Relaxed structures from a DFT study of an adatom of Ti on free-standing monolayer MoS2 (2H) under 2% biaxial tension

They can include metastable forms and reference structures, such as a clean host or a free molecule. Learned potentials proposed many of the starting structures, and made any amorphous part.

A slab (Mo36S72Ti, charge +2, net moment 2 μB), relaxed in r2SCAN+rVV10:
109
Lattice="19.4144 0 0 -9.7072 16.8134 0 0 0 19" pbc="T T F"
S 0.001 1.88 7.243
S 3.244 1.871 7.225
S 6.474 1.873 7.207
S 9.709 1.872 7.198
S 12.943 1.874 7.207
S 16.173 1.873 7.225
S -1.625 4.665 7.217
S 1.625 4.665 7.217
S 4.86 4.669 7.207
S 8.092 4.671 7.197
S 11.324 4.671 7.197
S 14.556 4.67 7.207
S -3.24 7.47 7.198
S 0 7.465 7.201
S 3.24 7.47 7.198
S 6.475 7.469 7.197
S 9.707 7.469 7.197
S 12.939 7.47 7.198
S -4.858 10.273 7.199
S -1.62 10.274 7.194
S 1.62 10.274 7.194
S 4.858 10.273 7.198
S 8.093 10.269 7.207
S 11.321 10.27 7.207
S -6.479 13.073 7.217
S -3.242 13.081 7.201
S 0.001 13.08 7.194
S 3.243 13.082 7.201
S 6.479 13.073 7.217
S 9.708 13.067 7.225
S -8.078 15.872 7.243
S -4.854 15.888 7.217
S -1.617 15.884 7.199
S 1.62 15.884 7.199
S 4.856 15.888 7.218
S 8.08 15.873 7.243
Mo 6.482 0.005 8.745
Mo 9.709 0.004 8.736
Mo 12.936 0.005 8.746
Mo 8.095 2.806 8.739
Mo 11.322 2.807 8.739
Mo 0 5.604 8.747
Mo 3.245 5.61 8.745
Mo 6.478 5.605 8.738
Mo 9.708 5.604 8.736
Mo 12.937 5.606 8.739
Mo 16.17 5.61 8.745
Mo -1.62 8.406 8.734
Mo 1.62 8.406 8.733
Mo 4.857 8.404 8.735
Mo 8.091 8.399 8.738
Mo 11.323 8.4 8.739
Mo 14.557 8.405 8.735
Mo -3.237 11.208 8.734
Mo 0 11.209 8.73
Mo 3.238 11.208 8.734
Mo 6.471 11.198 8.745
Mo 12.943 11.198 8.745
Mo -4.854 14.011 8.748
Mo -1.617 14.013 8.734
Mo 1.618 14.014 8.734
Mo 4.855 14.012 8.748
Mo 0.001 0 8.758
Mo 3.257 0.014 8.774
Mo 16.16 0.015 8.773
Mo 1.642 2.813 8.773
Mo 4.866 2.809 8.756
Mo 14.55 2.81 8.756
Mo 17.775 2.813 8.774
Mo 9.707 11.194 8.756
Mo 8.092 13.985 8.772
Mo 11.323 13.985 8.773
S 0.002 1.895 10.297
S 3.266 1.885 10.304
S 6.491 1.873 10.284
S 9.708 1.87 10.276
S 12.926 1.874 10.284
S 16.151 1.885 10.305
S -1.631 4.697 10.289
S 1.631 4.696 10.288
S 4.868 4.684 10.283
S 8.095 4.673 10.276
S 11.32 4.673 10.276
S 14.548 4.685 10.284
S -3.239 7.482 10.275
S 0 7.479 10.274
S 3.239 7.481 10.275
S 6.473 7.471 10.275
S 9.707 7.466 10.276
S 12.941 7.472 10.275
S -4.848 10.267 10.275
S -1.616 10.276 10.269
S 1.617 10.275 10.269
S 4.848 10.267 10.275
S 8.084 10.255 10.283
S 11.33 10.256 10.284
S 9.708 13.043 10.304
S -6.455 13.053 10.289
S -3.229 13.074 10.275
S 0.001 13.076 10.269
S 3.231 13.074 10.275
S 6.456 13.052 10.289
S -8.066 15.865 10.297
S -4.824 15.877 10.289
S -1.608 15.878 10.275
S 1.61 15.878 10.276
S 4.827 15.878 10.289
S 8.067 15.864 10.296
Ti -0.001 0 11.806

A slab (Mo36S72Ti, charge +2, net moment 2 μB), relaxed in r2SCAN+rVV10:
109
Lattice="19.4144 0 0 -9.7072 16.8134 0 0 0 19" pbc="T T F"
S 3.238 1.869 7.407
S 6.474 1.869 7.373
S 9.708 1.869 7.361
S 12.942 1.869 7.373
S 16.177 1.869 7.407
S -1.616 4.658 7.394
S 1.618 4.658 7.394
S 4.855 4.671 7.372
S 8.091 4.67 7.361
S 11.325 4.67 7.361
S 14.561 4.671 7.372
S -3.236 7.472 7.376
S 0.001 7.468 7.378
S 3.237 7.472 7.376
S 6.471 7.471 7.372
S 9.708 7.47 7.373
S 12.944 7.471 7.372
S -4.863 10.281 7.394
S -1.621 10.277 7.378
S 1.622 10.277 7.378
S 4.864 10.281 7.394
S 8.09 10.272 7.406
S 11.326 10.272 7.407
S -3.246 13.082 7.394
S 0.001 13.078 7.376
S 3.247 13.082 7.394
S -4.851 15.88 7.407
S -1.616 15.879 7.372
S 1.617 15.879 7.372
S 4.852 15.88 7.407
S 0.001 1.842 7.452
S -6.493 13.09 7.452
S 6.495 13.09 7.452
S 9.708 13.084 7.503
S -8.095 15.875 7.503
S 8.096 15.875 7.502
Mo 6.491 0.006 8.921
Mo 9.708 0.004 8.905
Mo 12.925 0.006 8.921
Mo 4.869 2.815 8.921
Mo 8.095 2.805 8.902
Mo 11.32 2.805 8.902
Mo 14.547 2.815 8.921
Mo 0.001 5.606 8.925
Mo 3.241 5.606 8.917
Mo 6.476 5.602 8.905
Mo 9.708 5.598 8.901
Mo 12.94 5.602 8.905
Mo 16.174 5.606 8.917
Mo -1.618 8.406 8.914
Mo 1.619 8.406 8.913
Mo 4.855 8.401 8.916
Mo 8.086 8.387 8.921
Mo 11.329 8.387 8.921
Mo 14.561 8.401 8.917
Mo -3.234 11.208 8.925
Mo 0.001 11.209 8.914
Mo 3.235 11.208 8.924
Mo -1.613 14.014 8.917
Mo 1.614 14.014 8.917
Mo 0.001 0.015 9.04
Mo 3.289 0.03 8.971
Mo 16.126 0.03 8.971
Mo 1.626 2.81 8.955
Mo 17.79 2.81 8.955
Mo 9.708 11.148 8.971
Mo 6.469 11.198 8.955
Mo 12.947 11.198 8.955
Mo -8.075 14.003 9.041
Mo -4.842 14.013 8.955
Mo 4.844 14.013 8.955
Mo 8.077 14.003 9.04
S 9.708 1.873 10.44
S 8.095 4.667 10.44
S 11.321 4.667 10.44
S 0.001 1.926 10.517
S 3.278 1.917 10.486
S 6.495 1.881 10.452
S 12.921 1.881 10.452
S 16.138 1.917 10.486
S -1.625 4.694 10.468
S 1.627 4.694 10.468
S 4.868 4.683 10.452
S 14.548 4.683 10.452
S 9.708 7.446 10.451
S -3.235 7.472 10.452
S 0.001 7.478 10.454
S 3.236 7.472 10.452
S 6.468 7.454 10.452
S 12.948 7.454 10.452
S 8.068 10.214 10.485
S 11.347 10.214 10.485
S -4.836 10.255 10.468
S -1.612 10.271 10.454
S 1.613 10.271 10.454
S 4.838 10.256 10.468
S -6.42 13.047 10.517
S 6.421 13.047 10.516
S -3.21 13.072 10.468
S 0.001 13.077 10.452
S 3.212 13.072 10.468
S -4.79 15.89 10.486
S -1.599 15.884 10.452
S 1.6 15.884 10.452
S 4.791 15.89 10.486
S 9.708 12.931 10.563
S -7.962 15.951 10.563
S 7.964 15.951 10.56
Ti 9.707 14.945 11.639

A slab (Mo36S72Ti), relaxed in r2SCAN+rVV10:
109
Lattice="19.4144 0 0 -9.7072 16.8134 0 0 0 19" pbc="T T F"
S 16.129 1.847 7.263
S 6.455 1.869 7.316
S 9.699 1.868 7.292
S 12.933 1.877 7.29
S -1.581 4.723 7.28
S 4.838 4.66 7.328
S 8.08 4.668 7.299
S 11.318 4.67 7.287
S 14.557 4.666 7.287
S -3.232 7.483 7.288
S 0.01 7.469 7.315
S 3.228 7.457 7.316
S 6.465 7.464 7.299
S 9.703 7.469 7.287
S 12.943 7.473 7.284
S -4.85 10.276 7.286
S -1.613 10.276 7.291
S 1.619 10.271 7.298
S 4.85 10.266 7.292
S 8.086 10.268 7.287
S 11.326 10.274 7.284
S -6.46 13.074 7.287
S -3.231 13.079 7.291
S 0.001 13.077 7.29
S 3.234 13.071 7.288
S 6.475 13.063 7.29
S 9.702 13.075 7.287
S 8.046 15.845 7.263
S -8.024 15.883 7.28
S -4.851 15.888 7.315
S -1.62 15.881 7.298
S 1.612 15.879 7.288
S 4.838 15.87 7.282
S 0.044 1.893 7.422
S 3.16 1.901 7.435
S 1.609 4.587 7.435
Mo 9.708 0 8.829
Mo 12.936 0 8.822
Mo 8.091 2.801 8.837
Mo 11.317 2.803 8.827
Mo 14.545 2.807 8.832
Mo 17.715 2.815 8.759
Mo -3.237 5.612 8.815
Mo 6.472 5.604 8.845
Mo 9.705 5.604 8.826
Mo 12.939 5.606 8.821
Mo -4.853 8.409 8.822
Mo -1.618 8.416 8.834
Mo 1.618 8.416 8.847
Mo 4.854 8.407 8.837
Mo 8.089 8.404 8.826
Mo 11.324 8.405 8.819
Mo -6.469 11.207 8.822
Mo -3.233 11.21 8.825
Mo 0.002 11.213 8.83
Mo 3.236 11.208 8.829
Mo 6.469 11.2 8.827
Mo 9.707 11.203 8.821
Mo -8.083 14.005 8.815
Mo -4.845 14.005 8.834
Mo -1.613 14.01 8.83
Mo 1.619 14.011 8.825
Mo 4.851 14.004 8.822
Mo 8.086 13.994 8.832
Mo 9.678 16.735 8.758
Mo -3.227 16.807 8.847
Mo 6.45 16.8 8.812
Mo 4.869 2.804 8.879
Mo -0.002 5.63 8.88
Mo 3.246 5.616 8.879
Mo -6.45 16.797 8.88
Mo 1.581 2.78 9.1
S 3.343 1.817 10.447
S 6.501 1.86 10.39
S 9.709 1.867 10.368
S 12.927 1.869 10.361
S 16.17 1.852 10.395
S -1.631 4.645 10.354
S 4.874 4.681 10.408
S 8.097 4.672 10.371
S 11.323 4.673 10.361
S 14.556 4.685 10.354
S 1.628 4.787 10.447
S -3.24 7.473 10.361
S -0.01 7.509 10.393
S 3.244 7.501 10.39
S 6.478 7.478 10.371
S 9.71 7.473 10.36
S 12.941 7.475 10.355
S -4.853 10.274 10.359
S -1.62 10.283 10.366
S 1.618 10.288 10.373
S 4.854 10.276 10.368
S 8.092 10.27 10.361
S 11.326 10.271 10.355
S -6.473 13.072 10.361
S -3.229 13.07 10.366
S 0.004 13.079 10.365
S 3.236 13.077 10.362
S 6.465 13.062 10.361
S 9.718 13.064 10.354
S -8.117 15.88 10.353
S -4.826 15.851 10.393
S -1.605 15.872 10.373
S 1.619 15.878 10.362
S 4.843 15.873 10.354
S 8.071 15.878 10.395
Ti 18.569 1.379 10.812
S 0.821 2.341 11.737

A slab (Mo36S72Ti, net moment 4 μB), relaxed in r2SCAN+rVV10:
109
Lattice="19.4144 0 0 -9.7072 16.8134 0 0 0 19" pbc="T T F"
S 3.25 1.882 7.245
S 6.48 1.873 7.243
S 9.709 1.873 7.24
S 12.938 1.873 7.248
S 4.858 4.679 7.25
S 8.093 4.677 7.244
S 11.325 4.677 7.246
S 3.235 7.474 7.25
S -1.619 10.269 7.248
S 1.616 10.269 7.247
S -3.236 13.072 7.249
S -0.001 13.071 7.242
S 3.232 13.072 7.247
S -4.836 15.877 7.244
S -1.612 15.876 7.238
S 1.612 15.876 7.239
S 4.836 15.877 7.247
S 0.001 1.864 7.296
S 16.168 1.879 7.256
S -1.623 4.665 7.266
S 1.622 4.67 7.26
S 14.558 4.676 7.255
S -3.236 7.472 7.254
S -0.001 7.465 7.257
S 6.475 7.477 7.25
S 9.708 7.479 7.252
S 12.94 7.476 7.253
S -4.854 10.272 7.254
S 4.852 10.272 7.251
S 8.093 10.278 7.263
S 11.322 10.278 7.265
S -6.475 13.072 7.266
S 6.47 13.07 7.264
S 9.706 13.075 7.278
S -8.074 15.873 7.285
S 8.068 15.868 7.286
Mo 3.285 0.028 8.778
Mo 6.488 -0.002 8.777
Mo 9.707 0.001 8.774
Mo 16.131 0.018 8.787
Mo 1.662 2.81 8.796
Mo 4.867 2.81 8.785
Mo 8.096 2.807 8.777
Mo 11.32 2.807 8.779
Mo 14.55 2.808 8.792
Mo 17.761 2.805 8.807
Mo -3.239 5.61 8.793
Mo 0 5.602 8.798
Mo 3.24 5.613 8.788
Mo 6.478 5.609 8.783
Mo 9.708 5.608 8.783
Mo 12.938 5.608 8.787
Mo -4.854 8.405 8.789
Mo -1.618 8.406 8.788
Mo 1.617 8.406 8.786
Mo 4.853 8.405 8.786
Mo 8.09 8.406 8.79
Mo 11.325 8.406 8.792
Mo -6.464 11.202 8.796
Mo -3.232 11.205 8.785
Mo -0.001 11.206 8.781
Mo 3.23 11.204 8.783
Mo 6.462 11.2 8.794
Mo 9.707 11.207 8.809
Mo -4.844 14.01 8.789
Mo -1.614 14.009 8.778
Mo 1.612 14.008 8.778
Mo 4.841 14.007 8.79
Mo 8.078 13.984 8.818
Mo 11.329 13.987 8.818
Mo 3.219 16.811 8.779
Mo 9.699 16.783 8.793
S 0.008 1.868 10.344
S 3.272 1.879 10.328
S 6.489 1.87 10.312
S 9.707 1.869 10.311
S 12.925 1.868 10.317
S 16.146 1.874 10.335
S -1.627 4.679 10.331
S 1.631 4.679 10.327
S 4.864 4.68 10.319
S 8.093 4.671 10.316
S 11.321 4.671 10.318
S 14.551 4.679 10.325
S -3.236 7.477 10.326
S 0 7.475 10.324
S 3.236 7.476 10.323
S 6.472 7.472 10.321
S 9.707 7.47 10.324
S 12.942 7.472 10.325
S -4.845 10.27 10.326
S -1.616 10.274 10.321
S 1.614 10.273 10.32
S 4.843 10.268 10.323
S 8.081 10.265 10.331
S 11.332 10.266 10.333
S -6.451 13.061 10.333
S -3.225 13.075 10.318
S -0.001 13.075 10.315
S 3.222 13.072 10.318
S 6.444 13.055 10.333
S -4.824 15.883 10.317
S -1.609 15.877 10.312
S 1.607 15.876 10.313
S 4.818 15.877 10.321
S 9.705 13.063 10.351
S -8.021 15.875 10.357
S 7.996 15.851 10.381
Ti 9.694 16.727 11.762

A slab (Mo36S72Ti, net moment 2 μB), relaxed in r2SCAN+rVV10:
109
Lattice="19.4144 0 0 -9.7072 16.8134 0 0 0 19" pbc="T T F"
S 3.233 1.869 7.432
S 6.473 1.868 7.401
S 9.708 1.868 7.394
S 12.943 1.869 7.406
S 16.181 1.873 7.441
S -1.617 4.657 7.431
S 1.611 4.654 7.427
S 4.85 4.674 7.406
S 8.088 4.675 7.396
S 11.327 4.674 7.398
S 14.565 4.675 7.412
S -3.234 7.474 7.418
S -0.001 7.466 7.42
S 3.232 7.472 7.415
S 6.468 7.479 7.41
S 9.707 7.479 7.41
S 12.947 7.479 7.412
S -4.86 10.283 7.433
S -1.62 10.274 7.419
S 1.62 10.274 7.419
S 4.86 10.283 7.433
S 8.088 10.285 7.446
S 11.327 10.285 7.445
S -3.243 13.076 7.428
S 0.001 13.072 7.413
S 3.247 13.078 7.431
S -4.842 15.869 7.429
S -1.613 15.872 7.404
S 1.618 15.873 7.405
S 4.854 15.874 7.439
S -0.011 1.819 7.495
S -6.499 13.095 7.491
S 6.498 13.094 7.496
S -8.075 15.871 7.517
S 9.702 13.101 7.553
S 8.099 15.871 7.551
Mo 6.492 0.003 8.947
Mo 9.708 0 8.935
Mo 4.866 2.812 8.946
Mo 8.093 2.805 8.931
Mo 11.32 2.805 8.933
Mo 6.472 5.606 8.938
Mo 9.707 5.603 8.935
Mo 12.941 5.606 8.941
Mo 3.295 0.018 8.978
Mo 12.925 0.003 8.95
Mo 16.125 0.034 8.99
Mo 1.625 2.804 8.981
Mo 14.546 2.813 8.954
Mo 17.776 2.814 8.991
Mo -3.235 5.609 8.956
Mo -0.002 5.603 8.962
Mo 3.235 5.604 8.951
Mo -4.85 8.405 8.956
Mo -1.617 8.406 8.955
Mo 1.616 8.405 8.953
Mo 4.85 8.402 8.954
Mo 8.085 8.396 8.956
Mo 11.329 8.396 8.956
Mo -6.463 11.2 8.992
Mo -3.231 11.207 8.962
Mo 0 11.206 8.953
Mo 3.231 11.206 8.963
Mo 6.462 11.197 8.994
Mo 9.709 11.164 9.001
Mo -4.835 14.013 8.985
Mo -1.613 14.009 8.95
Mo 1.614 14.009 8.951
Mo 4.838 14.011 8.993
Mo -9.671 16.769 9.046
Mo -8.079 14.033 9.068
Mo 8.074 14.012 9.085
S 0.003 1.88 10.524
S 3.274 1.902 10.503
S 6.49 1.878 10.476
S 9.706 1.872 10.468
S 12.921 1.878 10.48
S 16.135 1.91 10.517
S -1.622 4.69 10.508
S 1.622 4.681 10.501
S 4.863 4.678 10.48
S 8.092 4.668 10.469
S 11.32 4.669 10.471
S 14.549 4.683 10.485
S -3.234 7.473 10.493
S 0.001 7.474 10.492
S 3.233 7.468 10.489
S 6.466 7.458 10.484
S 9.707 7.454 10.483
S 12.947 7.46 10.486
S 8.072 10.225 10.518
S 11.345 10.227 10.519
S -4.835 10.261 10.507
S -1.612 10.271 10.493
S 1.611 10.269 10.493
S 4.833 10.256 10.507
S -6.43 13.06 10.541
S -3.211 13.072 10.503
S 0 13.075 10.488
S 3.21 13.071 10.505
S -4.792 15.891 10.51
S -1.601 15.882 10.48
S 1.602 15.883 10.481
S 4.794 15.895 10.513
S 6.421 13.048 10.552
S 9.706 12.917 10.696
S 7.88 15.942 10.735
S -7.922 15.956 10.685
Ti 9.69 14.977 11.606

A slab (Mo36S72Ti, charge +1, net moment 3 μB), relaxed in r2SCAN+rVV10:
109
Lattice="19.4144 0 0 -9.7072 16.8134 0 0 0 19" pbc="T T F"
S 3.244 1.872 7.225
S 6.473 1.871 7.21
S 9.707 1.87 7.201
S 12.941 1.871 7.21
S 16.17 1.872 7.225
S -1.622 4.665 7.221
S 1.622 4.665 7.221
S 4.857 4.669 7.21
S 8.091 4.67 7.201
S 11.324 4.67 7.201
S 14.557 4.669 7.21
S -3.238 7.472 7.202
S 0 7.467 7.206
S 3.238 7.471 7.202
S 6.474 7.47 7.201
S 9.707 7.47 7.201
S 12.94 7.47 7.201
S -4.855 10.273 7.202
S -1.619 10.274 7.199
S 1.619 10.274 7.199
S 4.855 10.273 7.202
S 8.091 10.271 7.21
S 11.323 10.271 7.21
S -6.478 13.075 7.221
S -3.24 13.079 7.206
S 0 13.078 7.199
S 3.24 13.079 7.206
S 6.478 13.075 7.221
S 9.707 13.067 7.225
S -4.856 15.885 7.221
S -1.617 15.881 7.202
S 1.617 15.881 7.202
S 4.856 15.885 7.221
S 0 1.856 7.271
S -8.1 15.884 7.271
S 8.101 15.885 7.272
Mo 6.482 0.001 8.747
Mo 9.707 0.002 8.738
Mo 12.933 0.001 8.747
Mo 8.094 2.805 8.741
Mo 11.321 2.805 8.741
Mo 3.242 5.612 8.747
Mo 6.477 5.606 8.741
Mo 9.707 5.604 8.738
Mo 12.937 5.606 8.741
Mo 16.172 5.612 8.747
Mo -1.619 8.407 8.738
Mo 1.619 8.407 8.738
Mo 4.856 8.405 8.738
Mo 8.09 8.4 8.741
Mo 11.324 8.4 8.741
Mo 14.559 8.405 8.738
Mo -3.235 11.207 8.738
Mo 0 11.208 8.735
Mo 3.235 11.207 8.738
Mo 6.468 11.199 8.747
Mo 12.947 11.198 8.747
Mo -1.616 14.011 8.738
Mo 1.616 14.011 8.738
Mo 0.001 0 8.823
Mo 3.262 0.023 8.773
Mo 16.153 0.024 8.773
Mo 1.651 2.812 8.773
Mo 4.864 2.808 8.757
Mo 14.55 2.808 8.757
Mo 17.762 2.812 8.773
Mo 0 5.607 8.753
Mo 9.707 11.196 8.757
Mo -4.851 14.009 8.753
Mo 4.852 14.009 8.753
Mo 8.098 13.976 8.773
Mo 11.317 13.975 8.773
S 0 1.929 10.327
S 3.266 1.885 10.31
S 6.489 1.871 10.284
S 9.707 1.869 10.276
S 12.926 1.871 10.284
S 16.148 1.885 10.31
S -1.631 4.696 10.291
S 1.631 4.696 10.291
S 4.865 4.683 10.284
S 8.094 4.672 10.277
S 11.321 4.672 10.277
S 14.549 4.683 10.283
S -3.239 7.481 10.277
S 0 7.482 10.278
S 3.239 7.481 10.277
S 6.473 7.471 10.276
S 9.707 7.467 10.277
S 12.942 7.471 10.276
S -4.848 10.267 10.277
S -1.616 10.275 10.273
S 1.616 10.275 10.273
S 4.848 10.267 10.277
S 8.084 10.257 10.284
S 11.331 10.257 10.283
S 9.707 13.041 10.31
S -6.456 13.052 10.291
S -3.227 13.072 10.278
S 0 13.075 10.273
S 3.228 13.072 10.278
S 6.456 13.052 10.291
S -8.036 15.848 10.327
S 8.035 15.847 10.33
S -4.825 15.877 10.291
S -1.609 15.877 10.277
S 1.609 15.877 10.277
S 4.825 15.877 10.291
Ti 0.002 0 11.801

A slab (Mo36S72Ti, charge +1, net moment 3 μB), relaxed in r2SCAN+rVV10:
109
Lattice="19.4144 0 0 -9.7072 16.8134 0 0 0 19" pbc="T T F"
S 3.232 1.872 7.405
S 6.472 1.868 7.371
S 9.708 1.866 7.361
S 12.945 1.867 7.372
S 16.184 1.871 7.406
S -1.614 4.657 7.401
S 1.615 4.657 7.401
S 4.85 4.673 7.374
S 8.089 4.671 7.36
S 11.327 4.671 7.361
S 14.566 4.673 7.374
S -3.234 7.473 7.383
S 0 7.468 7.387
S 3.235 7.473 7.383
S 6.467 7.474 7.374
S 9.708 7.472 7.372
S 12.948 7.474 7.374
S -4.863 10.284 7.401
S -1.621 10.277 7.387
S 1.622 10.277 7.387
S 4.863 10.284 7.401
S 8.084 10.276 7.405
S 11.331 10.276 7.405
S -3.248 13.08 7.401
S 0.001 13.075 7.382
S 3.249 13.08 7.401
S -4.852 15.873 7.405
S -1.617 15.874 7.374
S 1.618 15.874 7.374
S 4.854 15.873 7.406
S 0.001 1.832 7.469
S -6.502 13.095 7.468
S 6.503 13.094 7.468
S 9.708 13.095 7.519
S -8.105 15.869 7.519
S 8.106 15.869 7.519
Mo 6.489 0.005 8.919
Mo 9.708 0.002 8.904
Mo 12.927 0.004 8.919
Mo 4.867 2.814 8.919
Mo 8.095 2.804 8.899
Mo 11.322 2.804 8.899
Mo 14.549 2.814 8.92
Mo -3.238 5.606 8.921
Mo 0.001 5.606 8.932
Mo 3.239 5.606 8.921
Mo 6.474 5.603 8.904
Mo 9.708 5.599 8.899
Mo 12.942 5.603 8.905
Mo -4.853 8.403 8.921
Mo -1.618 8.406 8.922
Mo 1.618 8.406 8.922
Mo 4.854 8.402 8.921
Mo 8.085 8.389 8.919
Mo 11.33 8.389 8.919
Mo -3.234 11.208 8.932
Mo 0 11.209 8.922
Mo 3.234 11.208 8.932
Mo -1.614 14.012 8.921
Mo 1.615 14.012 8.921
Mo 3.285 0.028 8.958
Mo 16.13 0.028 8.958
Mo 1.626 2.81 8.962
Mo 17.789 2.81 8.963
Mo 6.469 11.197 8.962
Mo 9.708 11.151 8.958
Mo 12.946 11.197 8.962
Mo -4.842 14.013 8.962
Mo 4.843 14.013 8.962
Mo 0.001 0.006 9.06
Mo -8.083 14.007 9.06
Mo 8.084 14.007 9.06
S 6.493 1.88 10.448
S 9.708 1.873 10.437
S 12.923 1.88 10.448
S 8.094 4.667 10.437
S 11.321 4.667 10.437
S 9.708 7.448 10.447
S 0.001 1.923 10.525
S 3.28 1.909 10.483
S 16.137 1.909 10.483
S -1.625 4.692 10.475
S 1.627 4.692 10.475
S 4.867 4.681 10.451
S 14.548 4.681 10.452
S -3.236 7.472 10.458
S 0 7.478 10.461
S 3.237 7.472 10.458
S 6.469 7.455 10.451
S 12.946 7.456 10.451
S 8.076 10.216 10.483
S 11.339 10.216 10.483
S -4.838 10.256 10.474
S -1.613 10.272 10.461
S 1.613 10.272 10.461
S 4.839 10.256 10.474
S -6.423 13.049 10.525
S 6.425 13.049 10.525
S -3.211 13.073 10.474
S 0.001 13.078 10.458
S 3.212 13.073 10.475
S -4.795 15.896 10.482
S -1.602 15.885 10.451
S 1.603 15.885 10.452
S 4.797 15.895 10.483
S 9.707 12.904 10.622
S -7.939 15.965 10.623
S 7.941 15.964 10.622
Ti 9.708 14.944 11.64

A slab (Mo36S72Ti, charge +1, net moment 1 μB), relaxed in r2SCAN+rVV10:
109
Lattice="19.4144 0 0 -9.7072 16.8134 0 0 0 19" pbc="T T F"
S 3.249 1.876 7.244
S 6.477 1.872 7.234
S 9.708 1.872 7.225
S 12.938 1.872 7.234
S 16.166 1.875 7.244
S -1.626 4.673 7.242
S 1.627 4.673 7.242
S 4.86 4.673 7.234
S 8.092 4.671 7.224
S 11.324 4.671 7.224
S 14.556 4.673 7.234
S -3.238 7.474 7.225
S 0.001 7.47 7.229
S 3.239 7.475 7.225
S 6.476 7.47 7.225
S 9.708 7.47 7.224
S 12.94 7.47 7.225
S -4.853 10.271 7.225
S -1.618 10.274 7.222
S 1.619 10.274 7.222
S 4.854 10.271 7.225
S 8.09 10.268 7.234
S 11.325 10.268 7.234
S -6.473 13.068 7.242
S -3.237 13.078 7.229
S 0.001 13.078 7.222
S 3.238 13.078 7.229
S 6.474 13.068 7.242
S 9.707 13.062 7.244
S -4.847 15.886 7.242
S -1.614 15.88 7.225
S 1.615 15.88 7.225
S 4.848 15.885 7.242
S 0.001 1.882 7.276
S -8.077 15.872 7.276
S 8.077 15.871 7.276
Mo -0.001 0 8.792
Mo 3.273 0.026 8.791
Mo 6.487 0 8.769
Mo 9.708 0.002 8.761
Mo 12.929 0 8.769
Mo 16.143 0.024 8.791
Mo 1.659 2.821 8.792
Mo 4.867 2.81 8.779
Mo 8.096 2.807 8.764
Mo 11.32 2.807 8.764
Mo 14.549 2.809 8.778
Mo 17.758 2.821 8.791
Mo -3.243 5.617 8.769
Mo 0.001 5.609 8.773
Mo 3.244 5.617 8.769
Mo 6.479 5.607 8.764
Mo 9.708 5.604 8.761
Mo 12.936 5.607 8.764
Mo -1.619 8.409 8.76
Mo 1.62 8.409 8.761
Mo 4.856 8.405 8.761
Mo 8.092 8.399 8.764
Mo 11.324 8.399 8.764
Mo 14.559 8.405 8.761
Mo -6.464 11.195 8.769
Mo -3.234 11.206 8.76
Mo 0.001 11.209 8.757
Mo 3.235 11.206 8.761
Mo 6.465 11.195 8.769
Mo 9.708 11.193 8.779
Mo -4.849 14.009 8.772
Mo -1.614 14.011 8.76
Mo 1.615 14.011 8.76
Mo 4.85 14.008 8.773
Mo 8.093 13.966 8.791
Mo 11.322 13.966 8.791
S 0 1.911 10.31
S 3.27 1.887 10.326
S 6.492 1.871 10.305
S 9.708 1.87 10.299
S 12.924 1.871 10.304
S 16.147 1.887 10.325
S -1.632 4.699 10.309
S 1.633 4.699 10.31
S 4.867 4.686 10.305
S 8.095 4.673 10.3
S 11.321 4.673 10.3
S 14.548 4.686 10.304
S -3.238 7.483 10.3
S 0.001 7.483 10.298
S 3.239 7.483 10.3
S 6.474 7.471 10.299
S 9.708 7.467 10.3
S 12.942 7.471 10.299
S -4.845 10.267 10.3
S -1.615 10.276 10.295
S 1.616 10.276 10.295
S 4.846 10.267 10.3
S 8.083 10.255 10.305
S 11.333 10.255 10.304
S -6.453 13.05 10.309
S 6.454 13.05 10.31
S 9.708 13.038 10.326
S -3.226 13.072 10.298
S 0 13.075 10.295
S 3.227 13.072 10.298
S -8.051 15.857 10.31
S -4.821 15.877 10.309
S -1.607 15.876 10.3
S 1.608 15.876 10.3
S 4.822 15.877 10.309
S 8.053 15.857 10.309
Ti 0.001 -0.001 11.778
